DFT results

When Al(N(CH3)2) adsorbed on Al-terminated Al3Ta(110) is calculated with r2SCAN+rVV10//rev-vdW-DF2 (remark: the same calculation in rev-vdW-DF2 missed its lab check), the formation energy (against Al(s), CH4(g), NH3(g) and H2(g)) is 1.50 eV.